Y2PtZn(10-1) surface in P21/m, No. 11 by r2SCAN → E_vac − EF 3.48 eV
MgRh2P(201) surface in Pnma, No. 62 by r2SCAN → E_vac − EF 4.35 eV
Ca3Pd7As4(111) surface in C2/m, No. 12 by r2SCAN → E_vac − EF 3.90 eV
Zr3Ir in I-42m, (210) surface by r2SCAN → E_vac − EF 3.74 eV
Ti3C in Immm, (010) surface by r2SCAN → E_vac − EF 3.59 eV
LaCoSb2(100) surface in P4/nmm, No. 129 by r2SCAN → E_vac − EF 3.69 eV
calcium ferrite-type NaTi2O4(100) surface by r2SCAN → E_vac − EF 2.07 eV
HfCuSi(001) surface in Pnma, No. 62 by r2SCAN → E_vac − EF 4.56 eV
Sc3MgC4(101) surface in Immm, No. 71 by r2SCAN → E_vac − EF 3.09 eV
Fe3Co(210) surface in P4/mmm, No. 123 by r2SCAN → E_vac − EF 4.21 eV
GdCoC(102) surface in P42/mmc, No. 131 by r2SCAN → E_vac − EF 3.47 eV
HfTa2B6(10-12) surface in P6/mmm, No. 191 by r2SCAN → E_vac − EF 4.19 eV
V8Ga(3-1-21) surface in R-3, No. 148 by r2SCAN → E_vac − EF 3.77 eV
orthorhombic Ni3Sb(100) surface, non-spin-polarized by PBEsol → E_vac − EF 4.77 eV
ThMo2Si2C(001) surface in P4/mmm, No. 123 by r2SCAN → E_vac − EF 3.00 eV
HfZn(110) surface in Pm-3m, No. 221 by r2SCAN → E_vac − EF 4.29 eV